## MgZn3O4, (010) film, about 8 Å thick ({110} on the underlying tetragonal axes), with Cd for the outermost Zn
LDA results
work function: 5.96 eV

## rock-salt ScP in Fm-3m, (110) surface, 7.4 Å film
LDA results
work function: 4.41 eV

## gamma''-iron mononitride, (110)-oriented surface, 4.4 Å film
r²SCAN results
remark: doubtful
work function: 4.75 eV

## ZrTi3 in P63/mmc, (0001) surface, 7.0 Å film
rev-vdW-DF2 results
work function: 4.58 eV

## AlGaInSb₃ in P3m1, No. 156, (112̄0)-oriented surface, 6.6 Å film
PBEsol results
remark: doubtful
work function: 4.72 eV

## TiZrSi₄ in Amm2, No. 38, (010)-oriented surface, 7.2 Å film
PBEsol results
work function: 4.40 eV

## CuO in P42/mmc, (101) surface, 7.5 Å film
PBEsol results
work function: 5.46 eV
experimental value: CuO (C2/c): work function = 5.34 eV (photoemission)

## NiCoGeSi in Pmn2₁, No. 31, (010)-oriented surface, 5.3 Å film
PBE results
work function: 4.70 eV

## GeIn₂Te₄, point defect As_Te (3-fold site) in a sheet, 1 in 16
r²SCAN results
work function: 5.37 eV

## BiGaNi₂ in Pmn2₁, No. 31, (100)-oriented surface, 4.0 Å film
vdW-DF-C09 results
work function: 4.27 eV

## tetragonal WSi2 in I4/mmm, (110) surface, 11.4 Å film
LDA results
work function: 4.57 eV
experimental value: WSi2 (I4/mmm): work function = 4.7 eV (approximate mid-value of reported values)

## NiPtSi₂ in Pmn2₁, No. 31, (100)-oriented surface, 7.0 Å film
PBE results
work function: 4.90 eV

## MoWTa in P3m1, No. 156, (112̄0)-oriented surface, 4.5 Å film
PBE results
work function: 4.52 eV

## IrPt in Pmmn, (010) surface, 7.7 Å film
PBE results
work function: 5.55 eV

## Co₆Fe in R3̄m, No. 166, (112̄0)-oriented surface, 3.7 Å film
PBEsol results
work function: 4.40 eV

## WMoN in P2/m, (110) surface, 9.9 Å film
RPBE results
work function: 3.93 eV